Within HISS, Ga3AlBAs5 (R3m) (using the Ga3AlBP5 cell parameters) is found to have a theoretical E_gap of 1.40 eV.

Hf2CrMn3 (R-3m) (uniaxial strain ∥ [1-100]: +1.5%, transverse dimensions constant) was studied in r2SCAN+rVV10 (remark: doubtful), where its magnetic moment per atom equals 0.60 Bohr magnetons per atom.

Sc2TiAl (Fm-3m) was studied in PBEsol, where its bulk modulus equals 79 GPa.

ordered ZnS0.4Se0.6 (Imm2) was studied in PBEsol, where its volume per atom equals 21.0 A^3/atom.

HfMo3 (P4/mmm) was studied in PBEsol, where its electronic density of states near the Fermi level (within about 0.2 eV) equals 0.710 states/eV per atom, its ⟨vF⟩ equals 6.299 10⁵ m/s, its isotropic shear modulus μ (Hill approximation) equals 84.12 GPa, its Hill-averaged Young's modulus equals 224.5 GPa, its elastic modulus C11 equals 331.9 GPa and its elastic modulus C12 equals 202.5 GPa.

Ca4PSbO (I4mm) was studied in mBEEF, where its volume per atom equals 24.5 A^3/atom.

Within PBEsol, Al3AsSb2 (I-4m2) (uniaxially strained by +3% along [001]) is found to have an E_strained − E_unstrained of 4.401 meV/atom and a uniaxial tensile stress (negative in compression) of 1.816 GPa.

GaAl2PAs2 (I-4m2) (+2% uniaxial strain along [001]) was studied in DD-r2SCANH, where its theoretical E_gap equals 2.10 eV.

Within r²SCAN, HfTiPd (P4/nmm) is found to have an electronic density of states near the Fermi level (within about 0.2 eV) of 0.638 states/eV per atom.

La2InTe (Cmcm) was studied in PBEsol, where its enthalpy of formation equals -1.05 eV/atom.

Bi2InTeSe3Cl (Cm) was studied in r²SCAN, where its isotropic shear modulus μ (Hill approximation) equals 15.16 GPa, its Hill-averaged Young's modulus equals 38.61 GPa, its ω_max(Γ) of the simulation cell equals 197.5 cm^-1, its Poisson's ratio (Voigt–Reuss–Hill average) equals 0.273, its speed of sound (longitudinal, polycrystalline) equals 2.708 km s⁻¹ and its shear sound speed (polycrystalline) equals 1.514 km s⁻¹.

Within HSE06, InGaSSe2 (Cc) is found to have an enthalpy of formation of -0.69 eV/atom.

Within HSE06, MgCd3Zn2Se6 (P3m1) (remark: doubtful: it includes the strain energy of another functional's geometry) is found to have an enthalpy of formation of -0.88 eV/atom.

TaV2C (P63/mmc) was studied in r²SCAN, where its calculated density equals 9.613 g cm⁻³, its nearest-neighbor distance averaged over all atoms equals 2.230 angstrom, its lattice parameter a equals 2.876 angstrom, its unit-cell parameter c equals 14.22 angstrom and its mean distance d_avg of the 3 nearest atoms from the V site equals 2.015 angstrom.

Ba4Pd4TeSe3 (Imm2) was studied in HSE06, where its volume per atom equals 26.5 A^3/atom.

Within PET-MAD-S 1.6 (machine-learned potential), LaY2Cd3 (P-3m1) is found to have an enthalpy of formation of -0.39 eV/atom.

Within r2SCAN+rVV10, Sc2S3 (R-3) is found to have a volume per atom of 21.5 A^3/atom.

Within OFR2, BaAu2B2 (I4/mmm) is found to have an electronic density of states near the Fermi level (within about 0.2 eV) of 0.351 states/eV per atom.

MnPd2Cu (Fm-3m) was studied in LDA, where its electronic density of states near the Fermi level (within about 0.2 eV) equals 0.282 states/eV per atom, its ⟨vF⟩ equals 5.984 10⁵ m/s, its spin polarization P close to the Fermi level equals 10.68 % and its largest local spin magnetic moment μ_spin equals 3.778 μB.

Within PET-OMAD-S (machine-learned potential), Hg2Zn3S2Te3 (R3m) (sheared by +1.5% between the [1-100] and [11-20] axes) (remark: without LO-TO splitting) is found to have an ω_max(Γ) of 306 cm^-1.

Within r²SCAN, CsRb2ReO4 (I-4) (+0.8% biaxial strain parallel to (001)) is found to have a theoretical direct gap Eg,dir of 2.491 eV.

MgTl2SiTe4 (I-42m) was studied in AM05, where its volume per atom equals 31.0 A^3/atom.

zinc-blende lead(II) selenide was studied in r²SCAN, where its lattice parameter a equals 6.846 angstrom, its calculated density equals 5.923 g cm⁻³, its nearest-neighbor distance averaged over all atoms equals 2.965 angstrom and its mean Pb–neighbor distance (4 nearest neighbors) equals 2.965 angstrom. Measurements on PbSe (clausthalite, Fm-3m) find a density of 8.1 g/cm³ (288 K).

Sc2PN (P4/mmm) (at 4.5 GPa) was studied in PBEsol, where its electronic density of states near the Fermi level (within about 0.2 eV) equals 0.079 states/eV per atom.

HfRh2Al (Fm-3m) was studied in HSE06, where its enthalpy of formation equals -1.23 eV/atom.

Within PBE0, AlIn3P3Sb (Pm) (uniaxially strained by -1.2% along [100]) is found to have a theoretical E_gap of 1.57 eV.

Ba2SrO3 (Immm) was studied in rigid-ion Morse (force field), where its volume per atom equals 19.5 A^3/atom.

Within PBEsol, Ti2FeH2 (I4/mmm) is found to have an enthalpy of formation of -0.50 eV/atom.

AuAgCl6 (P312) (sheared by +3.38% between the [0001] and [1-100] axes) was studied in r²SCAN, where its E_strained − E_unstrained equals 0.700 meV/atom and its σ_shear equals 0.278 GPa.

niobia (C2/m) was studied in MS2, where its theoretical E_gap equals 2.88 eV. As measured, Nb2O5 (phase not stated) has a band gap of 3.4 eV (approximate).

Pt3Ni2Ag (P4/mmm) was studied in PBEsol (remark: without LO-TO splitting), where its ω_max(Γ) equals 249 cm^-1.

Within r²SCAN, ordered Ge0.5Si0.5O2 (I41md) (uniaxially strained by -2% along [110]) is found to have an E_strained − E_unstrained of 2.779 meV/atom and a uniaxial tensile stress (negative in compression) of -5.209 GPa.